DFT results

## rhombohedral Ga2Al2BAs5 [R3m, no. 160]
SevenNet-0 (machine-learned potential) results
formation energy: -0.23 eV per atom

## tetragonal PuGe3 [P4/mmm, no. 123]
r²SCAN results
net magnetic moment: 0.00 μB per atom

## monoclinic FeNbO4 [P2/c, no. 13], +2% biaxial strain in the (001) plane, other dimensions held
r²SCAN results
remark: doubtful
mean electron effective mass: 3.47 electron masses

## rhombohedral graphite (C) [R-3m], +1.5% uniaxial strain along [11-20], other dimensions held
optB88-vdW results
theoretical band gap: 0.00 eV
expt.: unstrained C (diamond, Fd-3m): band gap = 5.5 eV (300 K)

## C10H6As4Se4 [Fmmm]
r2SCAN+D3(BJ)-ATM results
theoretical smallest direct gap: 0.507 eV

## rhombohedral Bi2Ga2S3Te3 [R3m, no. 160]
vdW-DF-cx results
theoretical band gap: 0.00 eV

## orthorhombic Ti3Ru3IrPt2Sn3 [Imm2, no. 44]
rev-vdW-DF2 results
theoretical band gap: 0.00 eV

## Ta4Pd [I4/m], at 10 GPa
EAM (force field) results
volume: 17.0 Å³ per atom